Simulation summary

Task: estimate the rev-vdW-DF2 result for 1,2,4-triazole adsorbed on Ru(0001), with a full layer of H in fcc hollows (coverage 0.99 per nm², intact) (remark: not checked against measurements).
Answer: adsorption energy (negative if bound) -0.36 eV

Task: estimate the GGA-PBEsol result for w-Al<sub>0.67</sub>Sc<sub>0.33</sub>N:In with In at 8.33% of cation sites (no applied stress, one SQS realization with cell contents Al<sub>28</sub>Sc<sub>16</sub>In<sub>4</sub>N<sub>48</sub>, uniformly poled (one domain)) (remark: not checked against measurements).
Answer: elastic constant C11 280 GPa, elastic constant C12 143 GPa, elastic constant C13 128 GPa, elastic constant C33 192 GPa and elastic constant C44 88 GPa

Task: estimate the optB88-vdW//r2SCAN+rVV10 result for (cyclopentadienyl)tris(dimethylamido)hafnium adsorbed on a full inhibitor layer of pyrrole (bound by pyrrole → C4H4N* + ½ H2; 4.0 per nm²), less one molecule per cell, on bare Cu(111) slab (simulation cell cross-section 1.48 nm²) (remark: not checked against measurements).
Answer: molecular adsorption energy (negative if bound) -1.30 eV

Q: What does r2SCAN+rVV10 give for polar orthorhombic ZrO<sub>2</sub> (space group 29) with cation-site Sb at 6.25% and compensating O vacancies on 1.56% of the O sublattice (zero pressure, single Zr<sub>30</sub>Sb<sub>2</sub>O<sub>63</sub> SQS realization, uniform (no nucleation or domain walls) switching through the tetragonal phase)?
A: The volume per cation site (at the transition state) is 34.34 Å³ and the computed band gap (at the transition state) is 2.80 eV.

Task: estimate the ωB97M-V//r2SCAN+rVV10 result for BH3 adsorbed on bare Si(100), with buckled dimers (p(2×2)) (coverage 0.85 per nm², intact) (remark: the same calculation in r2SCAN+rVV10 missed its lab check; partly dissociated, with a bond stretched by over 18%; counts from the monomer, though the vapour can be largely dimers).
Answer: adsorption energy (negative if bound) -2.07 eV

Q: What does ωB97X-D3(BJ) give for the reactant complex of the gas-phase abstraction Cu(iPr-amd) + CH3 → Cu(CH3CH(CH2)NC(CH3)NCH(CH3)CH3) + CH4 (doublet; iPr-amd: N,N'-diisopropylacetamidinate)?
A: The C-H distance (bond that the reaction breaks) is 1.10 Å, the C-H Mayer bond order (bond that the reaction breaks) is 0.96, the C-H distance (bond that the reaction forms) is 2.93 Å and the C-H Mayer bond order (bond that the reaction forms) is 0.00.

Task: estimate the RPBE on rescaled PBEsol geometries result for a free-standing (110) slab, 0.8 nm thick, of AlCo [Pm-3m, No. 221] (4-layer slab at 300 K, current in the [001] direction) (remark: not checked against measurements).
Answer: ballistic conductance per width (Fermi level shifted by -0.2 eV) 10.0 G₀/nm, ballistic conductance per width (Fermi level shifted by -0.1 eV) 9.99 G₀/nm, ballistic conductance per width (Fermi level shifted by +0.1 eV) 8.01 G₀/nm and ballistic conductance per width (Fermi level shifted by +0.2 eV) 7.71 G₀/nm

Q: What does r2SCAN+rVV10 give for a slab model of the orthorhombic Pbcn ZrO<sub>2</sub> (101) surface (free-standing, 8 cation layers) (reference cell for hkl: 5.0 × 5.6 × 5.2 Å, adsorbate loading per face: 3 H<sub>2</sub>O per 41 Å²) (remark: not checked against measurements; the Pbcn crystal isn't quite a minimum)?
A: The mean bond length of OH bound to 3 cations (at the surface) is 2.31 Å, the mean Bader charge of OH bound to 3 cations (at the surface) is -0.70 e, the mean bond length of H2O bound to 1 cation (at the surface) is 2.39 Å and the mean Bader charge of H2O bound to 1 cation (at the surface) is 0.00 e.

Task: estimate the ωB97M-V//ωB97X-D3(BJ) result for gaseous Hf(EtCp) (name: (ethylcyclopentadienyl)hafnium) (remark: not checked against measurements; a ground state's spin is unsure).
Answer: adiabatic electron affinity 0.22 eV and anion vertical detachment energy 0.21 eV

Q: What does CCSD(T)//ωB97X-D3(BJ) give for the gas-phase ion-pair formation e⁻ + Ru(allyl)Br → Ru(allyl)⁺ + Br⁻ + e⁻ (remark: not checked against measurements)?
A: The thermochemical threshold energy at 0 K is 6.96 eV.

Task: estimate the PBE0-D3(BJ)//ωB97X-D3(BJ) result for gaseous NbF5(C2H4) (name: (ethylene)pentafluoroniobium) (remark: not checked against measurements; DFT may falsely share the charge between the ion's pieces).
Answer: adiabatic ionization energy (the cation is in loosely held pieces) 9.95 eV

Q: What does ωB97M-V/SMD//B3LYP-D4 give for the aqueous cleavage of the Si-Si bond of Si(OSiH3)(SiH3)2-SiH3 (a cluster model of silicon under its native oxide) by HF (3 further explicit waters, etchant at 1 mol/L, associative path) (remark: this method missed its lab check)?
A: The Gibbs energy of the reactant complex relative to the separated reactants (25 °C) is 30.9 kJ/mol, the Gibbs energy of the first transition state relative to the separated reactants (Si-F forms and 2 H transfers, 25 °C) is 67.0 kJ/mol, the Gibbs energy of the intermediate relative to the separated reactants (adduct, 25 °C) is 56.2 kJ/mol, the Gibbs energy of the second transition state relative to the separated reactants (Si-Si breaks and 2 H transfers, 25 °C) is 97.0 kJ/mol and the Gibbs energy of the product complex relative to the separated reactants (25 °C) is -76.5 kJ/mol.